DFT results

hybrid DFT (HSE06) gives the (110) surface of CsCuBr3 (C2221) (ending in Cs over Br, from the bulk band edges) an ionization energy of 6.02 eV.